{"formula": "amorphous InGaZnO4", "case": "O atom (bonded to 1 Ga and 3 Zn; 2.89 Å from the defect) at an O vacancy holding two H (charge +2; as one H on metal and a hydroxyl; the missing O was bonded to 3 In and 1 Ga; nearest metals In at 2.1 Å, In at 2.2 Å, Ga at 2.3 Å, In at 2.4 Å and Ga at 3.4 Å)", "xc": "LAK on r2SCAN geometries", "remark": "such values missed their lab check; a learned potential made the glass; the sign means little, as η is near 1", "C_Q(¹⁷O) [MHz]": 3.92}